Calculated properties

Q: What does r²SCAN give for LaNi2Al10 (No. 63)?
A: The ε′(633 nm) is -11 and the absorptive part ε2 of the complex permittivity for 633 nm light is 28.

Q: What does r²SCAN give for TiRh2Cd (No. 123)?
A: The Vzz(Ti) is 2.76 ×10²¹ V/m², the η of the EFG at Ti is 0.00, the modulus of the titanium nuclear quadrupole coupling e²Qq/h is 16.5 MHz, the max. NQR freq. (Ti) is 3.53 MHz, the Vzz(Rh) is -4.64 ×10²¹ V/m² and the η of the EFG at Rh is 0.00.

Task: estimate the r²SCAN result for RuPd3In4 (No. 123).
Answer: mean Bader effective charge QB of Ru -0.64 e, mean Bader effective charge QB of Pd -0.61 e and mean Bader effective charge QB of In 0.61 e

Q: What does r²SCAN give for NiPt15Zn4 (P4/mmm)?
A: The mean Bader effective charge QB of Ni is 0.56 e, the mean Bader effective charge QB of Pt is -0.25 e and the mean Bader effective charge QB of Zn is 0.81 e.

Q: What does r2SCAN+rVV10 give for C18H10F4N2O5Zn (No. 2)?
A: The formation energy relative to the convex hull is 294 meV per atom, the E_coh is 5.27 eV per atom and the density is 1.96 g/cm^3.

Task: estimate the r²SCAN result for Cr2Pd8Ge (No. 71).
Answer: mean Bader effective charge QB of Cr 0.99 e, mean Bader effective charge QB of Pd -0.32 e and mean Bader effective charge QB of Ge 0.62 e

Task: estimate the r²SCAN result for ScW2 (No. 227).
Answer: unscreened plasma energy of the conduction electrons 5.25 eV, lowest plasmon energy 19.11 eV, fraction of incident sunlight absorbed by an opaque specimen 37 %, T_vis of a 10 nm film 13 % and average interband ε₂ between 800 and 2500 nm 42

Task: estimate the r²SCAN result for Zn2Ga4Al5 (No. 2).
Answer: V/N 17 Å³/atom

Q: What does r2SCAN+U give for SrCuAtO6 (No. 149)?
A: The magnetic moment per atom is 0.0 μ_B/atom.

Task: estimate the r2SCAN+rVV10 result for Ba3Ca2Bi3 (No. 193).
Answer: magnetic moment per atom 0.1 μ_B/atom

Task: estimate the r²SCAN result for Sc2ZrRu2 (No. 65).
Answer: mean Sc Bader volume 16.6 Å³, mean Zr Bader volume 12.9 Å³ and mean Ru Bader volume 26.3 Å³

Q: What does r²SCAN give for La8Sn2Si (C2/m)?
A: The density of states at the Fermi level with spin-orbit coupling is 1.03 per eV per atom.

Task: estimate the r2SCAN+rVV10 result for Ag2Te3 (No. 43).
Answer: density of states at the Fermi level with spin-orbit coupling 0.36 per eV per atom

Task: estimate the r2SCAN+rVV10 result for TlHCl4 (No. 15).
Answer: mean Tl Bader volume 17.8 Å³, mean H Bader volume 2.7 Å³ and mean Cl Bader volume 30.8 Å³

Q: What does r²SCAN give for Mg5PdAu6 (No. 71)?
A: The mean Mg Bader volume is 5.6 Å³, the mean Pd Bader volume is 18.2 Å³ and the mean Au Bader volume is 26.6 Å³.

Q: What does r2SCAN+rVV10 give for Cs2CdBr2F2 (I4/mmm)?
A: The E(VB) − E(VB−1) is 0.00 eV.

Task: estimate the r²SCAN result for Am(IO3)3 (P21/c).
Answer: single-crystal elastic constant C11 68.2 GPa, single-crystal elastic constant C12 24.5 GPa, single-crystal elastic constant C13 15.1 GPa, single-crystal elastic constant C22 46.7 GPa, single-crystal elastic constant C23 8.3 GPa and single-crystal elastic constant C33 75.4 GPa

Q: What does r2SCAN+rVV10 shifted to the HSE06 gap give for FrGeAt3 (No. 160)?
A: The refractive index n (λ → ∞) is 2.90, the clamped-ion dielectric permittivity ε(∞) is 8.44, the index of refraction n for 589 nm light is 3.36, the long-wavelength birefringence is 0.040, the optical birefringence at 589 nm is 0.632 and the E_onset (direct absorption, α = 1/μm) is 0.90 eV.

Task: estimate the r²SCAN result for K2Zn3RhF12 (No. 12).
Answer: magnetic moment on the rhodium atom 0.55 Bohr magnetons

Q: What does r2SCAN+rVV10 give for In2SnBi (P4mm)?
A: The density is 8.36 g/cm^3.

Q: What does HSE give for CsSmSe2 (No. 166) (remark: 4f levels left out)?
A: The computed min. direct gap is 3.22 eV.

Q: What does r2SCAN + spin-orbit coupling give for C10H8FNO4 (No. 2)?
A: The spin splitting ΔEVB is 0.00 meV, the α (VB spin splitting) is 0.00 eV Å, the SOC-induced conduction-band spin splitting is 0.00 meV and the conduction-band spin-splitting coefficient α is 0.00 eV Å.

Q: What does r²SCAN give for CaRuAl4 (Pmma)?
A: The bulk modulus B is 79 GPa.

Task: estimate the HSE result for FeTaO4 (No. 13).
Answer: computed min. direct gap 3.67 eV and computed SOC-corrected band gap 3.63 eV

Task: estimate the r²SCAN result for Sc3Zr3FeSb2 (No. 189).
Answer: formation energy from the elements -0.5 eV per atom

Task: estimate the r²SCAN result for Ba2Ga3Al5 (Ibam).
Answer: Vzz(Ba) 3.68 ×10²¹ V/m², η of the EFG at Ba 0.09, modulus of the barium nuclear quadrupole coupling e²Qq/h 21.0 MHz and max. NQR freq. (Ba) 10.5 MHz

Q: What does HSE give for Sr3(AsO4)2 (No. 166)?
A: The computed min. direct gap is 6.21 eV and the computed SOC-corrected band gap is 6.14 eV.

Task: estimate the r²SCAN result for NiPd3 (No. 25).
Answer: ρ × λ (worst axis) 12.5 ×10⁻¹⁶ Ω m² and degree of spin polarization of the current 17 %

Q: What does r²SCAN give for SrScAsH2 (No. 63)?
A: The ε′(633 nm) is 11 and the absorptive part ε2 of the complex permittivity for 633 nm light is 3.9.

Q: What does r²SCAN give for Co5AuS8 (No. 216)?
A: The log-log slope of magnetic moment versus volume is 1.50 and the K is 116 GPa.

Task: estimate the r2SCAN+rVV10 result for C8H11ClCuN2O3S (No. 2).
Answer: occupation n_3p per Cl atom 5.6 and mean energy of the filled chlorine 3p states measured from the valence band edge -1.96 eV

Q: What does r²SCAN give for Mg5Rh6Ge (No. 71)?
A: The density of electronic states at εF is 0.36 per eV per atom.